Formula  Symmetry  Functional  Volume per atom [Å³ per atom]
Mn5Cr3Ti4  Amm2, orthorhombic  r2SCAN  13.9
BiZr2As  P63/mmc, hexagonal  r2SCAN  23.1
SnMn4S8  R-3m, rhombohedral  r2SCAN  20.6
VTl2I4Br2  C2/m, monoclinic  r2SCAN+U+rVV10  33.8